Computed values

compound, symmetry, theory, result
Tl2CdUBr8, P2/m, r2SCAN+U, shortest Cd–Br distance 2.56 Å; shortest U–Br distance 2.77 Å; shortest Tl–Br distance 3.25 Å
NaNdGa4Se8, Fddd, r2SCAN+rVV10, shortest Ga–Se distance 2.38 Å; shortest Nd–Se distance 3.09 Å; shortest Na–Se distance 3.12 Å